According to DFT-r2SCAN, tetragonal Lu4 Pt3 (No. 123) has a magnetic moment of 0.0 μB/atom.
At the r²SCAN, from the optical spectrum level, tetragonal C1 N1 Nb2 (No. 123) shows a plasma energy of the free electrons of 8.51 eV.
According to r²SCAN+rVV10, tetragonal Cl4 Na2 Pd1 (No. 123) (remark: without LO-TO splitting) has a highest zone-center phonon of 344 cm-1.
At the derived from perturbation theory for the dielectric response (r²SCAN) level, monoclinic Cl3 Hf1 K5 Te3 (No. 11) shows a largest principal Born charge of Hf of 10.84 e and a largest principal refractive index of 2.85.